Simulation summary

The recoil ejection of HfS3 from the surface of monoclinic HfO2(-111), initially bare, with O replaced by S at 5.3 per nm² (whole-group outward normal kick of HfS3 (shared ligands counted), surface bonds 3 Hf-O + 5 S-Hf, Hf depth 1.44 Å below the highest atom, 1.31 nm² cell at 0 K) was studied in r²SCAN molecular dynamics (remark: not checked against measurements), where its outward kinetic energy left to the HfS2 once it has escaped (estimated after a recoil of 17.5 eV) equals 0.76 eV and its outward kinetic energy left to the HfS2 once it has escaped (estimated after a recoil of 24.65 eV) equals 8.5 eV.